Simulation summary

* cubic CuGd(110) slab (Pm-3m), 14.6 Å thick film: HSEsol magnetic moment 3.73 μB/atom
* tetragonal CoIn4Pd (P4/mmm): LDA density of states within about 0.4 eV of the Fermi level 0.582 states/eV per atom